DFT results

rhombohedral CoNbP2S2Ta2 (space group R3m, no. 160)
functional: DFT-PBEsol
net magnetic moment μ: 0.00 μB per atom

monoclinic molybdenum(V) oxide (space group C2/c, no. 15)
functional: r2SCAN+rVV10
net magnetic moment μ: 0.00 μB per atom

orthorhombic O2SrY (space group Pca2_1, no. 29)
functional: r2SCAN+rVV10
net magnetic moment μ: 0.00 μB per atom

hexagonal AuC5Ta6 (space group P6_3/mmc, no. 194)
functional: DFT-r2SCAN
net magnetic moment μ: 0.00 μB per atom

cubic CoIr2Te4 (space group Fd-3m, no. 227)
functional: DFT-HSE06
remark: the magnetic order is undecided
net magnetic moment μ: 0.00 μB per atom

monoclinic Ni3O5Ti (space group P2_1/m, no. 11)
functional: r2SCAN+U
net magnetic moment μ: 0.00 μB per atom

trigonal Ga2O3Sn (space group P-3m1, no. 164)
functional: r2SCAN+rVV10
net magnetic moment μ: 0.00 μB per atom

orthorhombic AlBaNi2 (space group Cmme, no. 67)
functional: DFT-r2SCAN
remark: the magnetic order is undecided
net magnetic moment μ: 0.01 μB per atom

Cu2ZrO4 (space group P-1)
functional: DFT-r2SCAN
net magnetic moment μ: 0.00 μB per atom

hexagonal Cu2GeO5Pd (space group P6_3/mmc, no. 194)
functional: DFT-r2SCAN
net magnetic moment μ: 0.00 μB per atom

monoclinic BaCo2N3Nb (space group P2_1/m, no. 11)
functional: DFT-HSE06
remark: the magnetic order is undecided
net magnetic moment μ: 0.58 μB per atom

orthorhombic Ba4BiSbTe (space group I2_12_12_1, no. 24)
functional: optB86b-vdW
net magnetic moment μ: 0.00 μB per atom

monoclinic Al2FeN4Sc (space group Pc, no. 7)
functional: DFT-r2SCAN
net magnetic moment μ: 0.00 μB per atom

rhombohedral C2NbV (space group R-3m, no. 166)
functional: DFT-r2SCAN
remark: the magnetic order is undecided
net magnetic moment μ: 0.00 μB per atom

CoInSn2 (space group C2/m)
functional: DFT-r2SCAN
net magnetic moment μ: 0.00 μB per atom

monoclinic gadolinium monoxide (space group P2_1/m, no. 11)
functional: DFT-r2SCAN
net magnetic moment μ: 0.00 μB per atom

cubic BeCs2MoO4 (space group F-43m, no. 216)
functional: DFT-r2SCAN
net magnetic moment μ: 0.00 μB per atom

tetragonal NaSnY (space group P4/nmm, no. 129)
functional: DFT-r2SCAN
net magnetic moment μ: 0.00 μB per atom

orthorhombic MoNbSn2 (space group Cmmm, no. 65)
functional: DFT-r2SCAN
net magnetic moment μ: 0.00 μB per atom

orthorhombic HfO7Ta2 (space group Pna2_1, no. 33)
functional: r2SCAN+rVV10
net magnetic moment μ: 0.00 μB per atom

FePd7Be8 (space group I4132)
functional: DFT-r2SCAN
remark: the magnetic order is undecided
net magnetic moment μ: 0.00 μB per atom

rhombohedral NV3Zn (space group R-3m, no. 166)
functional: DFT-r2SCAN
net magnetic moment μ: 0.00 μB per atom

rhombohedral AsCCr2 (space group R-3m, no. 166)
functional: DFT-r2SCAN
net magnetic moment μ: 0.00 μB per atom

monoclinic FeMnSe3Sn (space group Pm, no. 6)
functional: r2SCAN+rVV10
remark: the magnetic order is undecided
net magnetic moment μ: 0.00 μB per atom

orthorhombic CuFeGaO5Rh (space group Cmc2_1, no. 36)
functional: r2SCAN+U+rVV10
remark: the magnetic order is undecided
net magnetic moment μ: 0.00 μB per atom

orthorhombic Co3Cu2O4 (space group Pca2_1, no. 29)
functional: r2SCAN+U
net magnetic moment μ: 0.00 μB per atom

tetragonal Co2PdSn2 (space group I4/mmm, no. 139)
functional: DFT-r2SCAN
net magnetic moment μ: 0.67 μB per atom

trigonal Nb5S8 (space group P312, no. 149)
functional: r2SCAN+rVV10
remark: the magnetic order is undecided
net magnetic moment μ: 0.03 μB per atom

orthorhombic B2CrV (space group Amm2, no. 38)
functional: DFT-r2SCAN
net magnetic moment μ: 0.00 μB per atom

monoclinic CuGe4Pt3 (space group Pm, no. 6)
functional: r2SCAN+rVV10
net magnetic moment μ: 0.00 μB per atom

rhombohedral BiGaGe2 (space group R3m, no. 160)
functional: DFT-r2SCAN
net magnetic moment μ: 0.00 μB per atom

tetragonal O3Ta2 (space group P4/m, no. 83)
functional: r2SCAN+rVV10
net magnetic moment μ: 0.00 μB per atom